Computed values

Crystal	Space group	System	Theory	Energy of substitution [eV]
Hf2ZrTiSe8	P1	Cl substituting for Se (site 4 of 8), 1 in 16	rev-vdW-DF2	-0.71